Task: estimate the r²SCAN result for InGaS3 in C2/m (+0.5% biaxial strain in the (001) plane).
Answer: E$_{strained}$ − E$_{unstrained}$ 0.395 meV atom⁻¹ and average in-plane normal stress (+ tensile, − compressive) 0.692 GPa

Task: estimate the r2SCAN+rVV10 result for Mo$_4$SSe$_3$Te$_4$ in Pm (-2.4% [010] uniaxial strain).
Answer: E$_{strained}$ − E$_{unstrained}$ 6.624 meV atom⁻¹ and uniaxial stress (tension positive) -3.893 GPa